## gas-phase protolysis Pt(CH2CHCH2)2 + CH3C(O)OH → Pt(CH2CHCH2)(CH3C(O)O) + CH3CHCH2
ωB97X-D3(BJ) results
new H–C bond length in the second product: 1.10 Å
H–C Mayer bond order in the second product (new bond): 0.96

## In(CH3)2I + HI → In(CH3)I2 + CH4 TS (protolysis, gas phase), on the singlet potential energy surface
ωB97X-D3(BJ) results
bond-forming H···C distance: 1.64 Å
Mayer bond order between the bond-forming H and C atoms: 0.23

## Al(CH3)3 + HBr → Al(CH3)2Br + CH4 TS (protolysis, gas phase), on the singlet potential energy surface
ωB97X-D3(BJ) results
bond-forming H···C distance: 1.73 Å
Mayer bond order between the bond-forming H and C atoms: 0.17

## the reactant complex of the gas-phase protolysis Al(CH3CH(CH3)O)(CH3)2 + PH3 → Al(CH3CH(CH3)O)(CH3)(PH2) + CH4, singlet
ωB97X-D3(BJ) results
d(H–C) for the bond formed by the reaction: 3.83 Å
H-C Mayer bond order (bond formed by the reaction): 0.00

## protonolysis intermediate (Mo(CH2CHCH2)4 + HCl → Mo(CH2CHCH2)3Cl + CH3CHCH2, gas phase), singlet spin state, no reacting bonds other than Mo–C (old) and H–C (new)
ωB97X-D3(BJ) results
d(H–C) for the bond formed by the reaction: 1.15 Å
H-C Mayer bond order (bond formed by the reaction): 0.74

## the transition state of the gas-phase protolysis Pt(CH3)2(cod) + H2O2 → Pt(CH3)(OOH)(cod) + CH4, singlet path; cod: 1,5-cyclooctadiene
ωB97X-D3(BJ) results
bond-forming H···C distance: 1.35 Å
Mayer bond order between the bond-forming H and C atoms: 0.51

## Si(CH3)4 + N2H4 → Si(CH3)3(NHNH2) + CH4 TS (protolysis, gas phase), on the singlet potential energy surface
ωB97X-D3(BJ) results
bond-forming H···C distance: 1.67 Å
Mayer bond order between the bond-forming H and C atoms: 0.32

## SiH(CH3)2(OCH3) + CH3OH → SiH(CH3)(OCH3)2 + CH4 TS (protolysis, gas phase), on the singlet potential energy surface
ωB97X-D3(BJ) results
bond-forming H···C distance: 1.54 Å
Mayer bond order between the bond-forming H and C atoms: 0.32

## product complex of the gas-phase protolysis Rh(CH2CHCHCH2)Cp + CH3SH → Rh(CH2CHCHCH2)(CH3S) + CpH, singlet state
ωB97X-D3(BJ) results
d(H–C) for the bond formed by the reaction: 1.10 Å
H-C Mayer bond order (bond formed by the reaction): 0.94

## the transition state of the gas-phase protolysis Sn(CH3)F3 + HF → SnF4 + CH4, singlet path
ωB97X-D3(BJ) results
bond-forming H···C distance: 1.35 Å
Mayer bond order between the bond-forming H and C atoms: 0.46

## transition state of the gas-phase protolysis Rh(EtCp)(cod) + HI → Rh(cod)I + EtCpH, singlet path; EtCpH: 1-ethylcyclopentadiene, cod: 1,5-cyclooctadiene
ωB97X-D3(BJ) results
bond-forming H···C distance: 1.41 Å
Mayer bond order between the bond-forming H and C atoms: 0.40

## the transition state of the gas-phase protolysis Pt(MeCp)(CH3)2F + HF → Pt(MeCp)(CH3)F2 + CH4, singlet path
ωB97X-D3(BJ) results
bond-forming H···C distance: 1.27 Å
Mayer bond order between the bond-forming H and C atoms: 0.51

## the transition state of the gas-phase protolysis Ru(CH3)Cp(CO)2 + CH3OH → Ru(CH3O)(CH3)(CO)2 + CpH, singlet path
ωB97X-D3(BJ) results
bond-forming H···C distance: 1.25 Å
Mayer bond order between the bond-forming H and C atoms: 0.65